Simulation summary

An O atom (bonded to 1 In, 1 Ga and 1 Zn; 3.95 Å from the defect) at an O vacancy holding one H (charge -1; as H on metal; the missing O was bonded to 3 In and 1 Ga; nearest metals Zn at 1.4 Å, In at 1.8 Å, In at 2.3 Å, Ga at 3.0 Å and Ga at 3.5 Å) in a-InGaZnO4 (low density, 5.53 g/cc) was studied in LAK on r2SCAN geometries (remark: such values missed their lab check; a learned potential made the glass; metals trap two of the electrons, and in HSE06 such forms are almost never as stable as charge +1; includes a lasting rearrangement of the glass), where its ¹⁷O quadrupolar coupling constant C_Q equals 4.46 MHz. Within HSE06 on r2SCAN geometries, an O atom (bonded to 3 In and 1 Zn; 3.27 Å from the defect) at an O vacancy holding two H (charge +2; as one H on metal and a hydroxyl; the missing O was bonded to 2 In, 1 Ga and 1 Zn; nearest metals In at 2.1 Å, Zn at 2.2 Å, In at 2.2 Å, Ga at 2.4 Å and Ga at 3.7 Å) in a-InGaZnO (In:Ga:Zn = 10:1:1) (remark: such values missed their lab check; a learned potential made the glass) is found to have a ¹⁷O quadrupolar coupling constant C_Q of -1.77 MHz.